DFT results

Au2GaMgZn (P3m1, #156) | DFT (r2SCAN) | DOS within ~0.2 eV of EF: 0.232 states/eV per atom